DFT results

Crystal & Case & Functional & Remark & Effective U for charge state +1 [eV] \\
\hline
carbon at an interstitial site near the interface of nitrided SiO2 with the polar basal faces of 4H-SiC & 5.6 Å into the amorphous SiO2 from interface 2, the C face, (000-1), of 4H-SiC against nitrided SiO2, bonded to 2 O + 1 Si at charge +2, bonded to 1 O + 2 Si at charge -2 & HSE & one site in one model; includes a wider rearrangement of the stack; not converged with the cell's size; this method missed its lab check & -0.64 \\